Compound	Case	Functional	Remark	Cu 2p3/2 BE (vs. EF, one-point calibration to experiment) [eV]	Cu 2p3/2 CLS relative to the substrate component [eV]	Initial-state term of ΔEB(Cu 2p3/2) relative to the substrate line [eV]	Core-hole screening contribution to the Cu 2p3/2 BE shift relative to the substrate signal [eV]
bare Cu(110) slab	surface Cu atom (bonded to 7 Cu, and to O of the adsorbate; 0.1 Å above the adsorbate-free surface's top heavy atom; one of 2 alike) beside the adsorbed product of the step H2O → OH* + H* (H2O dissociates at a bond to H), coverage 0.93 per nm²	r²SCAN ΔSCF on r²SCAN+rVV10 geometries	the product may have lower forms	932.18	-0.62	-0.60	-0.02